DFT results

## B<sub>71</sub>N<sub>29</sub> glass (2.397 g/cm3)
r²SCAN+rVV10 results
remark: a learned potential made the glass
Young's modulus: 287 GPa
mean coordination: 4.14
mean bond length: 1.643 Å
formation energy: -0.371 eV/atom
pressure: -1.2 GPa

## Ga<sub>28</sub>Ge<sub>31</sub>Se<sub>41</sub> glass
r2SCAN results
remark: a learned potential made the glass
static dielectric constant: 15.9

## amorphous Si78P16Al6 oxide
r²SCAN with HSE06's shift results
remark: a learned potential made the glass
calculated Tauc gap: 7.87 eV
refractive index at 633 nm: 1.450

## amorphous Sb47Se53
r²SCAN with HSE06's shift results
remark: a learned potential made the glass; this method failed a lab check: Tauc gap, between like materials
calculated Tauc gap: 1.17 eV